DFT results

formula & symmetry & functional & result & measured \\
\hline
V$_{2}$NiPtSi$_{2}$ & #31 & DFT (r2SCAN) & total magnetic moment per atom 0.00 μB/atom & - \\
beta-LiGaO$_{2}$ & - & DFT (r2SCAN) & density 4.21 g/cm^3; formation energy ΔE$_{cp}$ relative to the most competing phases -87 meV per atom; cohesive energy E$_{c}$ 4.74 eV per atom & density 4.19 g/cm³ (orthorhombic, class 2mm) \\